Crystal  Symmetry  System  Functional  Remark  Result
α-cristobalite SiO2(101) surface with 4.9 single silanol groups/nm²  -  reaction O-In(NMe2)2* + NH3 → O-In(NH2)(NMe2)* + HNMe2 (co-reactant's ligand exchange; following O-H* + In(NMe2)3 → O-In(NMe2)2* + HNMe2; the grafted In is bonded to one O and one OH of the surface), lateral cell size 1.63 nm²  RPBE//r2SCAN+rVV10  r2SCAN+rVV10 missed its lab check on barriers; a barrierless path may exist; a higher saddle may lie on the way; a lower path may exist; the saddle covers only a later part of the step; the starting surface has a lower form  Ea (from the adsorbed state) 0.00 eV; energy of the activated complex with the isolated reactants taken as zero -0.36 eV
Ni3Si  #221  vacancy-mediated zinc diffusion, substitutional on the Ni site, paired with V_Ni  RPBE on r2SCAN geometries  not checked against measurements; an upper bound; activation energies built on it missed their lab check  migration barrier in all three dimensions 0.91 eV; maximum saddle-point energy of the dopant-moving jumps, with the lowest dopant–vacancy pair as zero 0.53 eV
zinc-blende GaAs  F-43m  Nb on Ga's site, net spin 1 μB at charge +1 and 2 μB at charge 0  HISS + one-dimensional multiphonon theory with HSE06 coupling  other routes probably dominate; such values missed their lab check badly, and real capture can be far faster  direct multiphonon hole capture cross-section at 300 K, charge state 0 3.4e-18 cm²
OsAl  #221  zirconium dopant on an osmium site  PBEsol on r2SCAN geometries  not checked against measurements  dissolution energy of Zr with elemental bulk Zr and Os as reference states 0.17 eV
Si-N bond-breaking reaction in wet etching of silicon nitride by aqueous F⁻ (cluster model SiF3-N(SiH3)2)  -  1 additional explicit water molecule(s), etchant 1 mol/L, associative pathway  ωB97M-V/SMD//B3LYP-D4  this method missed its lab check; with so few waters the separated reactants lie too high, so the etchant seems too reactive  ΔG(TS4) vs. separated reactants (Si–N cleavage, 25 °C) -68.9 kJ/mol; free energy of the product complex with respect to the isolated reactants at 25 °C -92.2 kJ/mol
reaction MoHCp(CO)3* → MoCp(CO)3* + H* on Mo(110) precovered with 9.1 NH per nm²  -  lateral cell area: 1.75 nm²  rev-vdW-DF2  this method missed its lab check on clean surfaces' barriers; an adsorbed state may be short-lived; it may split as it lands; the layer has a lower arrangement that the search missed; no saddle was found on the path  barrier along the proposed path, relative to the adsorbed reactant 0.28 eV
reaction Al(CH3CH(CH2)CH3)3(g) + Ru(EtCp)2(g) → RuAl(s) + 3 CH3C(CH2)CH3(g) + 14/3 CH3CCH(g) + 7/6 H2(g)  -  -  CCSD(T) with measured sublimation enthalpies and rev-vdW-DF2's formation energy of the solid  -  ΔHr at 298 K 8.64 eV
bare Ni(111)  -  band of the symmetric Ni-Mo stretch of Mo bonded to Cl, three Ni and two O (mixed with the motion of the slab's own bonds; one mode per cell) at the reacting site after the step MoO2Cl2 → MoO2Cl* + Cl*, 0.8 nm² cell  GGA-PBEsol  such values missed their lab check in r2SCAN+rVV10; the product may have lower forms  harmonic normal-mode frequency 305 cm-1